| crystal | space group | case | method | remark | result |
|---|---|---|---|---|---|
| 4H-SiC | P6_3mc, No. 186 | interstitial B atom, 4H polytype, charge +3, C3v symmetry, local vibrational mode: the 2nd highest of 2, 2-fold degenerate, in a phonon gap | PBEsol at r2SCAN's lattice | its lab check passed, but had no case like this | harmonic frequency ω 646 cm⁻¹ |
| low-density amorphous structure of InGaZnO4 at 5.24 grams per cubic centimetre | - | In atom (neighbours O at 2.11, 2.13, 2.19, 2.41 and 2.41 Å; H at 1.92 Å; nearest metal Ga at 2.97 Å; 1.92 Å from the defect) at an O vacancy holding two H (charge 0; as two H on metals; the missing O was bonded to 2 In and 2 Zn; nearest metals Zn at 2.1 Å, In at 2.2 Å, Zn at 2.6 Å, In at 3.2 Å and Ga at 3.4 Å) | HSE06 on r2SCAN geometries | such values missed their lab check, which had only other elements; a learned potential made the glass; includes a lasting rearrangement of the glass; the sign means little, as η is near 1 | C_Q (e²qQ/h) of ¹¹⁵In 228 MHz; electric-field-gradient (EFG) asymmetry η 0.96 |
| bare Ru(0001) | - | reaction HfCl4 → HfCl3* + Cl* at a full inhibitor layer of 3-hexyne (bound by hexyne → C6H9* + ½ H2; 3.2 per nm²), less one molecule per cell,, 1.57 nm² cell, gas at 10 Pa | transition-state theory on r2SCAN+rVV10 | not checked against measurements; from a constrained structure, not a true saddle; the top may be a constrained point on the way into the layer; with estimated vibrations | Arrhenius activation energy at 250 °C, relative to the adsorbed state 0.09 eV; log10(A / s⁻¹) for the reaction from the adsorbed state at 250 °C 13.0; log10 of the first-order rate constant for reaction of the adsorbed species, in s⁻¹, at 250 °C 12.1; log10 k_r (reverse reaction, k_r in s⁻¹) at 250 °C 2.6; log10 of the one-way (forward) rate per site in s⁻¹ at 250 °C, with no reverse reaction 2.8 |
| organosilicate glass (SiCOH) with two methyl groups to three Si (modelled as Si27C18O45H54) | - | one NO molecule, at one cell's lowest site, centred 2.71 Å from the nearest atom of the undisturbed glass, closest contact O to H 2.61 Å | r2SCAN+rVV10 | not checked against measurements; the glass is a bond-switching model; the search can miss sites where the gas takes an electron or reacts | energy of solution from the gas phase (negative if energetically favourable) -0.31 eV; solution-energy zero-point correction ΔE_ZPE 0.03 eV |
| TiN | Fm-3m, No. 225 | under uniaxial tension along [211], all other stress components relaxed | r²SCAN | - | volumetric strain at a tensile strain of 15% 8.6 %; volumetric strain at a tensile strain of 17.5% 10.2 %; volumetric strain at a tensile strain of 20% 11.8 % |
| isolated neutral Nb–Hg atom pair | - | interaction energy as a fraction of the bare internuclear repulsion, lowest state identified | scalar-relativistic r2SCAN | not checked against measurements | ratio of the interatomic potential to the unscreened nuclear Coulomb repulsion at 0.8 Å 0.0121; ratio of the interatomic potential to the unscreened nuclear Coulomb repulsion at 0.9 Å 0.00829; ratio of the interatomic potential to the unscreened nuclear Coulomb repulsion at 1 Å 0.00573; ratio of the interatomic potential to the unscreened nuclear Coulomb repulsion at 1.1 Å 0.00402; ratio of the interatomic potential to the unscreened nuclear Coulomb repulsion at 1.2 Å 0.00286; ratio of the interatomic potential to the unscreened nuclear Coulomb repulsion at 1.3 Å 0.00205 |
| penetration of atomic boron into the silicon-terminated (10-12) surface of TaSi2 | - | B at 1.0 at./nm², from its strongest binding site on the surface to its strongest within 2.15 Å below it | RPBE on rescaled rev-vdW-DF2 geometries | not checked against measurements | overall activation energy (no ZPE) 1.28 eV |
| gas-phase reaction AlH2Ph → AlH2 + Ph | - | - | a collision-limit estimate on CCSD(T)//PBE0-D3(BJ) | not checked against measurements | log10(k∞,max/s⁻¹) at 200 °C -24.6; log10(k∞,max/s⁻¹) at 300 °C -17.1; log10(k∞,max/s⁻¹) at 400 °C -11.9 |
| AlCl2 on the Al/Sc-terminated (111) surface of Al3Sc | - | - | rev-vdW-DF2 | - | shortest Al_ads–Al_surf distance 2.65 Å; minimum bond length from adsorbed-species aluminum to surface scandium 2.96 Å; minimum bond length from adsorbed-species chlorine to surface scandium 2.64 Å; max. Al-Cl bond length (adsorbate) 2.25 Å |
| oxygen vacancy in an O-rich W(110)/m-HfO2(010)/W(110) stack (5.6 additional O per nm²) | - | in the m-HfO2 dielectric, 4.6 Å from the terminating plane of the electrode at interface 2, first shell of 3 Hf, density per area 9.4×10¹³ cm⁻² | HSE | one site in one model; not checked against measurements | E_f at the electrode's E_F (O2 molecule reference) 6.11 eV; energy to transfer this site's O into an inner interstitial site of the electrode (negative if energetically favourable) 6.67 eV; interface segregation energy of O from this site, nearer interface (negative if favourable) 2.45 eV |
| monolayer WS2 on a polar monolayer of α-In2Se3-type Al2Se3 | - | 2×2 on √3×√3 cells, rotated by 30°, the polar layer strained to fit, the polar layer's dipole away from WS2, which lies on its sixfold side | r2SCAN+rVV10 | not checked against measurements | ΔE_v (WS2 edge minus polar-layer edge) 0.773 eV; WS2 VB edge position relative to E_vac below the polar layer -3.866 eV; energy of the WS2 conduction band minimum minus that of the polar layer 0.866 eV; WS2 CB edge vs. vacuum below the polar layer -1.934 eV |
| gas-phase dissociative ionization e⁻ + BuPO3H2 → CH3CHCH2CH2P(O)(OH)2⁺ (rearranged) + H + 2 e⁻ | - | parent molecule: butylphosphonic acid | r2SCAN-D4//ωB97X-D3(BJ) | not checked against measurements | thermochemical threshold at 0 K 9.71 eV |
| monoclinic HfO2 | - | interstitial Ti atom, charge -1, spin 1/2, about C1 symmetry, nucleus: Ti with 6 O at 2.05 to 2.64 Å and 3 Hf at 2.51 to 2.79 Å, part of the defect and with the most spin | PBEsol on HSE06 geometries | not checked against measurements | ⁴⁷Ti QCC 56.9 MHz |
| amorphous In2O3 | - | O atom (bonded to 4 In; 3.65 Å from the defect) at an O vacancy (charge +2; the missing O was bonded to 3 In; nearest metals In at 2.1 Å, In at 2.1 Å, In at 2.3 Å, In at 3.5 Å and In at 3.6 Å) | r²SCAN | such values missed their lab check; a learned potential made the glass; includes a lasting rearrangement of the glass | ¹⁷O C_Q -2.06 MHz; electric-field-gradient (EFG) asymmetry η 0.76 |
| gas-phase reaction GeMe3(NHEt) → GeMe3(NH2) + C2H4 | - | - | ωB97M-V//PBE0-D3(BJ) | not checked against measurements | ΔrH(298 K) 65.3 kJ/mol; reaction Gibbs energy, Δ_rG, at T = 298 K and p = 1 bar 18 kJ/mol; reaction Gibbs energy, Δ_rG, at T = 500 K and p = 1 bar -16 kJ/mol; reaction Gibbs energy, Δ_rG, at T = 700 K and p = 1 bar -50 kJ/mol |
| MgO | - | N substituting for O, charge state +1, total spin 1, approximate point group D3d | PBEsol on HSE06 geometries | - | integrated spin density summed over all Mg sites 0.06 electrons; integrated spin density summed over all N sites 1.28 electrons; integrated spin density summed over all O sites 0.65 electrons |